Simulation summary

PET-OMAD-S (machine-learned potential) predicts that AlGa3SbP3 (R3m, rhombohedral) has an elastic stiffness constant C44 of 34.62 GPa, a Hill-averaged Poisson ratio of 0.263, an estimated Vickers hardness (empirical correlation) of 5.974 GPa, a longitudinal sound velocity vl (polycrystalline) of 5.390 km s⁻¹, a transverse wave speed cT in a polycrystalline solid of 3.057 km s⁻¹ and a Debye temperature from elastic constants of 360.6 K.
RPBE predicts that KNaTa2O6 (P4/mmm, tetragonal) (remark: without LO-TO splitting) has an ω_max(Γ) of 829 cm-1.
HSE06+D3(BJ)-ATM gives lanthanum orthoarsenate (I4_1/amd, tetragonal) (at 4 GPa) a calculated direct band gap of 6.251 eV.
MACE-MPA-0 (machine-learned potential) gives Ni2AgGe (Fm-3m, cubic) a ΔEf of 0.00 eV/atom.